First-principles data

We ran r2SCAN on Mg2Au2Bi (P4/mbm) and found that its mean atoms-in-molecules (AIM) basin volume for Mg is 6.3 Å³, its mean atoms-in-molecules (AIM) basin volume for Au is 30.2 Å³ and its mean atoms-in-molecules (AIM) basin volume for Bi is 29.9 Å³. We ran r2SCAN on Na3TiIr3S8 (R-3m, no. 166) and found that its mean atoms-in-molecules (AIM) basin volume for Na is 9.4 Å³, its mean atoms-in-molecules (AIM) basin volume for Ti is 9.1 Å³, its mean atoms-in-molecules (AIM) basin volume for Ir is 15.8 Å³ and its mean atoms-in-molecules (AIM) basin volume for S is 25.0 Å³.